Computed values

1. Ru GB diffusion in bcc Mo (along the Σ3(111)[1-10] STGB): DFT-PBEsol (remark: the same calculation in r2SCAN missed its lab check) segregation energy from its most stable site in bulk Mo (negative if bound) -1.12 eV
2. Cl diffusion along the coincidence interface of Mo(110) with N-terminated wurtzite AlN(000-1), coincidence-site match of 6:5 surface cells, θ = 19.5°, AlN strain 1.4%, -0.6%: DFT (r2SCAN) (remark: this method missed its lab check; an idealized interface) segregation energy from its most stable site in bulk Mo (negative if bound) -2.86 eV